Computed values

| Formula | System | Theory | Remark | Result |
|---|---|---|---|---|
| GaN(10-10), with one NH2 on each top Ga and one H on each top N, after replacing 1.0 NH2 per nm² by Br | reaction NH2(surface) + 1/2 Br2(g) → Br(surface) + 1/2 N2(g) + H2(g), 0.99 nm² cell | r2SCAN+rVV10 | not checked against measurements | mean reaction energy between zero coverage and this coverage -0.75 eV |
| near-interface Si vacancy, SiO<sub>2</sub> on the polar faces of 4H SiC, model no. 4 | 1.3 Å into the 4H-SiC from interface 2, the C face, (000-1), of 4H-SiC against SiO2, at a site bonded to 4 C | HSE06 | one site in one model | M<sub>tot</sub> (spin) for charge state -4 0.00 μB; shortest C···C separation across the vacancy, charge state -4 3.35 Å |
| amorphous ternary oxide containing indium and gallium in a mole ratio of 1 to 1 | O atom (bonded to 2 In and 1 Ga; to 1 In and 2 Ga without the defect; 2.51 Å from the defect) at an O vacancy with one H 3.0 Å away (charge +1; as H on metal; the missing O was bonded to 2 In and 2 Ga; the metals nearest to the vacant site are In at 2.2 Å, Ga at 2.4 Å, Ga at 2.4 Å, In at 2.8 Å and Ga at 3.4 Å) | LAK on r2SCAN geometries | such values missed their lab check; a learned potential made the glass | ¹⁷O C_Q 4.19 MHz |
| bare Nb(110) | surface Nb atom (bonded to 10 Nb, and to Cl of the adsorbate; level with the adsorbate-free surface's top heavy atom; one of 7 alike) beside the adsorbed product of the step MoCl5 → MoCl4* + Cl*, coverage 0.81 per nm² | r2SCAN ΔSCF on r2SCAN+rVV10 geometries | its lab check passed, but had no case like this; the product may have lower forms | E<sub>B</sub>(Nb 3d5/2) (E<sub>F</sub> = 0, calibrated to one experimental line) 202.67 eV; Nb 3d5/2 binding energy shift relative to the substrate peak 0.40 eV; initial-state term of ΔE<sub>B</sub>(Nb 3d5/2) relative to the substrate line 0.51 eV; final-state relaxation term in BE(Nb 3d5/2) − BE(substrate Nb 3d5/2) -0.11 eV |
| Sn at the coincidence interface of Mo(110) with Ta-terminated WC-type TaN(0001) | one solute atom per 1.05 nm², matched at 15:14 surface cells, rotated by 0.4°, TaN strained by 1.4% and -0.7% | PBEsol | not checked against measurements; an idealized interface, with no sites tried inside the TaN | segregation energy at the most stable site, relative to a substitutional site in bulk Mo (negative = favorable segregation) -0.42 eV |
| hydroxyl-covered α-Al<sub>2</sub>O<sub>3</sub>(1-102) bearing 4.1 bridging and 4.1 terminal OH per nm² | C atom (in C2H5S; bonded to 2 H, C and S) of reacted EtSH (split into C2H5S (on Al) and H (on O)), coverage 0.82 per nm² | r2SCAN+rVV10 | other products may be lower | bond length d(C-H) 1.09 Å; r(C-C) 1.52 Å; bond length d(C-S) 1.84 Å; z coordinate relative to the highest non-hydrogen atom of the slab without adsorbate 1.6 Å |
| amorphous In-Ga oxide (In:Ga = 1:5) | Ga atom (bonded to 4 O; 2.31 Å from the defect) at interstitial H (charge -1; as a hydroxyl; nearest metals Ga at 2.3 Å, Ga at 2.5 Å, Ga at 2.6 Å, Ga at 2.7 Å and Ga at 2.7 Å) | LAK on r2SCAN geometries | such values missed their lab check; a learned potential made the glass; metals trap two of the electrons, and in HSE06 such forms are almost never as stable as charge +1; includes a lasting rearrangement of the glass | C_Q(⁷¹Ga) -22.1 MHz |
| InF3(01-12) | ligand transfer F* + SiCl(CH3)3 → Cl* + SiF(CH3)3, which hands Cl to a top In atom (originally bonded to 6 F), 1.17 nm² cell | r2SCAN+rVV10 | - | ΔE<sub>ZPE</sub> for the barrier measured from the adsorbed state -0.01 eV; ZPE correction to E<sub>TS</sub> (referenced to separated reactants) -0.01 eV; zero-point correction to the adsorption energy before reaction 0 eV; zero-point vibrational energy correction to the overall reaction energy, separated reactants to separated products 0.01 eV |